Within PBEsol+DMFT, substitutional copper on the magnesium site (CuMg) in Mg₂Cd₃S₄Te (I-4m2, no. 119) (25% Cu) is found to have a largest paramagnetic-state d-shell local moment at long times of 0.000 μB and an instantaneous d-shell moment (maximum over sites) of 0.162 μB.
Within PBEsol+DMFT, a (010) film of FeCoSi (about 7 Å thick, with Zr for the outermost Co) is found to have a largest paramagnetic-state d-shell local moment at long times of 1.280 μB, an instantaneous d-shell moment (maximum over sites) of 2.092 μB and a quasiparticle mass enhancement of 2.219.
WMnFeAl (F-43m, no. 216) was studied in PBEsol+DMFT, where its largest paramagnetic-state d-shell local moment at long times equals 0.108 μB and its instantaneous d-shell moment (maximum over sites) equals 1.779 μB.
Within PBEsol+DMFT, Y₃Rh₂Zn₃ (P-62m, no. 189) is found to have a largest paramagnetic-state d-shell local moment at long times of 0.037 μB, an instantaneous d-shell moment (maximum over sites) of 1.129 μB and a quasiparticle mass enhancement of 1.021.
Substitutional aluminum (AlCo) in hcp Co (P6₃/mmc, no. 194) (1 in 36) was studied in PBEsol+DMFT, where its largest paramagnetic-state d-shell local moment at long times equals 0.710 μB and its instantaneous d-shell moment (maximum over sites) equals 1.609 μB.
Within PBEsol+DMFT, Mn5Fe2Ni3 (P4/mmm) is found to have a largest paramagnetic-state d-shell local moment at long times of 3.500 μB and an instantaneous d-shell moment (maximum over sites) of 3.663 μB.
Within PBEsol+DMFT, Y3MoO6 (R-3) is found to have a largest paramagnetic-state d-shell local moment at long times of 2.775 μB and an instantaneous d-shell moment (maximum over sites) of 2.940 μB.
Within PBEsol+DMFT, substitutional phosphorus on the sulfur site (PS) in NiRh₂S₄ (I4₁/amd, no. 141) (1 in 16) is found to have a largest paramagnetic-state d-shell local moment at long times of 0.213 μB and an instantaneous d-shell moment (maximum over sites) of 1.239 μB.
Substitutional hafnium on the titanium site (HfTi) (6-fold site) in Ti₃Ni₄Si₄ (C2/m, no. 12) (1 in 9) was studied in PBEsol+DMFT, where its largest paramagnetic-state d-shell local moment at long times equals 0.121 μB and its instantaneous d-shell moment (maximum over sites) equals 1.623 μB.
The (110) face of CoPtNi₂ (P4mm, no. 99) (5.5 Å film) was studied in PBEsol+DMFT, where its largest paramagnetic-state d-shell local moment at long times equals 1.777 μB and its instantaneous d-shell moment (maximum over sites) equals 1.946 μB.
The (110) face of WMn₂Ga (P4/mmm, no. 123) (6.3 Å film) was studied in PBEsol+DMFT, where its largest paramagnetic-state d-shell local moment at long times equals 1.594 μB, its instantaneous d-shell moment (maximum over sites) equals 2.503 μB and its quasiparticle mass enhancement equals 2.689.
Within PBEsol+DMFT, a (110) thin film of TiCo₂Si (about 8 Å thick, with Rh for the outermost Co) is found to have a largest paramagnetic-state d-shell local moment at long times of 0.363 μB, an instantaneous d-shell moment (maximum over sites) of 1.560 μB and a quasiparticle mass enhancement of 1.427.
The (101) face of Mn₂Co₄Ga₂C (I4/mmm, no. 139) (8.4 Å film) was studied in PBEsol+DMFT, where its largest paramagnetic-state d-shell local moment at long times equals 3.313 μB and its instantaneous d-shell moment (maximum over sites) equals 3.521 μB.
Within PBEsol+DMFT, substitutional ruthenium on the copper site (RuCu) in stannite Cu₂CdGeSe₄ (25% Ru) is found to have a largest paramagnetic-state d-shell local moment at long times of 1.143 μB and an instantaneous d-shell moment (maximum over sites) of 1.821 μB.
Within PBEsol+DMFT, a neutral lead antisite on the iron site (PbFe) in LiFePb₂O₆ (R3, no. 146) (40-atom cell) is found to have a largest paramagnetic-state d-shell local moment at long times of 1.287 μB and an instantaneous d-shell moment (maximum over sites) of 1.896 μB.
Within PBEsol+DMFT, HfTiNb₂Co₂Si₄ (Cm, no. 8) is found to have a largest paramagnetic-state d-shell local moment at long times of 0.155 μB, an instantaneous d-shell moment (maximum over sites) of 1.739 μB and a quasiparticle mass enhancement of 1.209.
Substitutional ruthenium on the cobalt site (RuCo) (site 3 of 4) in Ir₃Co₄ (R3m, no. 160) (25% Ru) was studied in PBEsol+DMFT, where its largest paramagnetic-state d-shell local moment at long times equals 0.717 μB and its instantaneous d-shell moment (maximum over sites) equals 1.631 μB.
Substitutional hydrogen on the nitrogen site (HN) in hexagonal Co₃N (1 in 6) was studied in PBEsol+DMFT, where its largest paramagnetic-state d-shell local moment at long times equals 0.707 μB and its instantaneous d-shell moment (maximum over sites) equals 1.589 μB.
A neutral nickel antisite on the magnesium site (NiMg) in MgNi₄P₂ (P4₂/mnm, no. 136) (28-atom cell) was studied in PBEsol+DMFT, where its largest paramagnetic-state d-shell local moment at long times equals 0.104 μB and its instantaneous d-shell moment (maximum over sites) equals 1.003 μB.
MnIrCoSi (Imm2, no. 44) was studied in PBEsol+DMFT, where its largest paramagnetic-state d-shell local moment at long times equals 3.481 μB and its instantaneous d-shell moment (maximum over sites) equals 3.651 μB.
The (10-10) face of CoPdSb₂ (P-3m1, no. 164) (6.8 Å film) was studied in PBEsol+DMFT, where its largest paramagnetic-state d-shell local moment at long times equals 0.255 μB, its instantaneous d-shell moment (maximum over sites) equals 1.404 μB and its quasiparticle mass enhancement equals 1.258.
Within PBEsol+DMFT, substitutional nickel on the iron site (NiFe) in FePt₂Sn₄ (P-1, no. 2) (1 in 4) is found to have a largest paramagnetic-state d-shell local moment at long times of 2.272 μB and an instantaneous d-shell moment (maximum over sites) of 2.537 μB.
Within PBEsol+DMFT, the (110) face of MnBiO₄ (I4₁/amd, no. 141) (5.1 Å film) is found to have a largest paramagnetic-state d-shell local moment at long times of 1.813 μB and an instantaneous d-shell moment (maximum over sites) of 2.311 μB.
Within PBEsol+DMFT, Co₃Pd (P4/mmm, no. 123) is found to have a largest paramagnetic-state d-shell local moment at long times of 1.144 μB and an instantaneous d-shell moment (maximum over sites) of 1.732 μB.